Calculated properties

AlBiO3 (Amm2) by LDA (remark: doubtful: it includes the strain energy of another functional's geometry) -> E_f -2.49 eV/atom